Calculated properties

Formula	Symmetry	Functional	Calculated smallest valence-to-conduction band gap at the same k-point [eV]
cubic Ba2MgSeO6	Fm-3m	HSE06	2.885